r2SCAN ΔSCF on r2SCAN+rVV10 geometries run on bare, unpassivated (100) MgO, surface Mg atom (bonded to 4 O, and to F of the adsorbate; 0.1 Å below the adsorbate-free surface's top heavy atom) beside reacted hexafluorobutadiene (split into C4F5 (on Mg and O) and F (on Mg)), coverage 0.71 per nm² (remark: its lab check passed, but had no case like this; its calibration, in a metal, may not carry over; other products may be lower) finished: core-level Mg 2p3/2 binding energy (from the vacuum level of the adsorbate-free surface, calibrated to one measured line) = 54.33 eV